Simulation summary

Crystal, System, Method, CN_eff(Sr), Mean bond distance of Sr to its bonded neighbours [Å], CN_eff(Zr), Mean bond distance of Zr to its bonded neighbours [Å], CN_eff(O), Mean bond distance of O to its bonded neighbours [Å]
antipolar Pbca phase of ZrO2 with Sr substituted on 3.12% of the cation sites and 1.56% of the O sites vacant for charge compensation, "lattice-matched to the polar phase's (111) plane under -3% biaxial strain, own minimum-energy orientation, cation disorder from a single Zr31SrO63 SQS", r²SCAN+rVV10, 6.0, 2.439, 6.7, 2.125, 3.4, 2.126